Calculated properties

DFT-PBEsol run on (0001)-oriented Ti6Ta2Mo surface [P-3], 5.6-Å-thick slab finished: distance between the film's outermost nuclei = 4.373 Å
DFT-r2SCAN run on Ag2Cu3 [P42/m] finished: density of states within about 0.4 eV of the Fermi level = 0.274 states/eV per atom
DFT (LDA) run on CsVS3 [P-1] finished: magnetic moment = 0.1 μB/atom
DFT-HSE06 run on Ga3AlN3P [Pm], Zn substituting for Ga (site 1 of 3), 1 in 12 (remark: doubtful) finished: net spin moment of the cell = 0.000 μB, largest spin moment on one atom = 0.000 μB
DFT (LDA) run on Au3Cu4 [Fmmm] finished: density of states within about 0.4 eV of the Fermi level = 0.279 states/eV per atom
PBEsol+DMFT run on LaRhNiSnSb [P4/nmm] finished: largest lasting moment of a d shell in the paramagnet = 0.144 μB, largest instantaneous moment of a d shell = 1.178 μB, mass enhancement of the quasiparticles = 1.153
PBEsol+DMFT run on TaNbW2C3 [R3m], neutral Vac_Ta defect, 28-atom host supercell finished: largest lasting moment of a d shell in the paramagnet = 0.055 μB, largest instantaneous moment of a d shell = 1.689 μB
DFT-r2SCAN run on Rb2Na2Mg3CdBi4 [Fmm2] finished: formation energy = -0.5 eV/atom
DFT-r2SCAN run on (001)-oriented YbVO3 surface [Pnma], 7.8-Å-thick slab (remark: 4f levels left out) finished: calculated band gap = 0.0 eV
rev-vdW-DF2 run on ZrSn3Se8 [P2/m] finished: density of states within about 0.4 eV of the Fermi level = 0.294 states/eV per atom
DFT-PBEsol run on LaAuGa6 [P4/mmm] finished: calculated band gap = 0.0 eV
DFT-r2SCAN run on (100)-oriented Y2Pd2In surface [P4/mbm], 11.5-Å-thick slab finished: mean distance to the nearest neighbour = 2.857 Å, distance between the film's outermost nuclei = 9.993 Å, shortest distance between two atoms = 2.794 Å